DFT results

formula & symmetry & theory & remark & enthalpy of mixing ΔH_mix from the I4/mmm end members KNa2NiO2 and KLi2NiO2 [meV/atom] \\
\hline
K2Na3LiNi2O4 & C222 & LDA+U & doubtful: it includes the strain energy of another functional's geometry & -123.1 \\